First-principles data

* Ag₅Al, (112̄0) thin film, about 9 Å thick ({110} on the underlying cubic axes), with Cd for the outermost Ag: GGA-PBEsol (remark: doubtful: a label or description may not fit the structure that was computed) separation between a replacement atom and the closest atom in the rest of the thin film 2.723 Å
* NbCo3, (0001) film, about 14 Å thick, with Rh for the outermost Co: GGA-PBEsol (remark: doubtful: the result may have an error that comes from the set-up or the analysis) separation between a replacement atom and the closest atom in the rest of the thin film 2.554 Å